[GGA-PBEsol] CaPdBN [No. 129], +3% biaxial strain in the (110) plane, other dimensions held (remark: doubtful): energy relative to the unstrained cell = 22.80 meV/atom
[HSE06 hybrid DFT] Al6TeO12 [No. 148]: theoretical band gap = 5.68 eV